Computed values

A Pb dopant on a Sn site (site 2 of 3) in VSn3S6Se2 in P2/m (site fraction 1/6) was studied in PBEsol+DMFT, where its largest paramagnetic-state d-shell local moment at long times equals 0.813 μB and its largest instantaneous d-electron local moment equals 1.903 μB.
Ta4MnSi (tantalum manganese silicide) in P4/mcc was studied in PBEsol+DMFT, where its largest paramagnetic-state d-shell local moment at long times equals 0.601 μB, its largest instantaneous d-electron local moment equals 2.038 μB and its ratio of the quasiparticle effective mass to the band mass equals 1.196.